Computed values

Mg3ZnO4 in Pm-3m, -4.5% strain applied along the [111] axis
functional: rigid-ion Morse (force field)
volume: 9 Å³ per atom

Mg2PtPb in P6_3/mmc
functional: LDA
volume: 20 Å³ per atom